Simulation summary

According to PBEsol, B2NP [P3m1] (-0.75% biaxial strain in the (0001) plane) has an atomic volume of 8.6 Å³/atom. According to GW (G0W0@LDA), InP (+0.75% biaxial strain in the (001) plane) has a computed minimum direct band gap of 1.156 eV. Measurements on unstrained InP (zincblende, F-43m) find a band gap of 1.42 eV (direct). At the PET-OMat-S (machine-learned potential) level, TiTaRu$_2$ [P4/mmm] shows a formation enthalpy of -0.53 eV atom⁻¹. According to rev-vdW-DF2, BN [Fmm2] (at 2 GPa) has an average electron effective mass of 0.46 m0.